{"formula": "hexagonal niobium nitride (10-11) on orthorhombic Pt3Ge2 (001)", "xc": "r2SCAN+rVV10", "interface separation energy [J/m2]": 3.31, "closest atomic contact across the interface [Å]": 2.13, "contact potential difference [eV]": -1.48}
{"formula": "hexagonal tantalum disulfide (0001) on β′-NbRu (110)", "xc": "r2SCAN+rVV10", "closest atomic contact across the interface [Å]": 2.39, "contact potential difference [eV]": 1.71}
{"formula": "ordered NiGe0.25Si0.75", "sg": "#11", "xc": "r²SCAN", "ρ [g/cm^3]": 6.64, "signed distance to the hull of all other phases (positive above) [meV/atom]": 23, "cohesive energy [eV atom⁻¹]": 4.97, "total density of states (TDOS) at EF [per eV per atom]": 0.26}
{"formula": "Be4IrPt", "sg": "#22", "xc": "r²SCAN", "ρ [g/cm^3]": 11.44, "signed distance to the hull of all other phases (positive above) [meV/atom]": 21, "cohesive energy [eV atom⁻¹]": 5.28, "total density of states (TDOS) at EF [per eV per atom]": 0.23}